Computed values

Q: What does SevenNet-l3i5 (machine-learned potential) give for AuY4AsSe2 [P2/m, No. 10]?
A: The lowest zone-center optical phonon frequency (negative if imaginary) is 50.62 cm-1.

Task: estimate the LDA result for RuNb2 [I4/mmm, No. 139].
Answer: density of states within about 0.2 eV of the Fermi energy 0.919 states/eV per atom and average vF 4.064 10⁵ m/s

Q: What does r2SCAN give for HfBaSb2O8 [P-3m1, No. 164]?
A: The average volume per atom is 17.8 A^3/atom.

Task: estimate the r2SCAN result for NiCoVSi3 [R3m, No. 160] (+2.25% uniaxial strain along [1-100], other dimensions held).
Answer: median photon energy hν for optical transitions 2.529 eV, strain energy 6.810 meV atom⁻¹ and axial stress under uniaxial loading (tensile positive) 7.359 GPa

Task: estimate the MACE-MPA-0 (machine-learned potential) result for Cu3AlPt2TaTi [Pmm2, No. 25].
Answer: bulk modulus K 175 GPa

Q: What does EAM (force field) give for ZrTa2Fe3 [P4/mmm] (+1.2% biaxial strain in the (001) plane)?
A: The strain energy is 1.452 meV atom⁻¹ and the ⟨σ∥⟩ (tension positive) is 1.440 GPa.

Q: What does PBEsol give for ZrHf2GeSe8 [Cmmm, No. 65]?
A: The average volume per atom is 25.2 A^3/atom.

Q: What does SevenNet-l3i5 (machine-learned potential) give for Ba2HgBi2 [Ibam]?
A: The average volume per atom is 41.1 A^3/atom.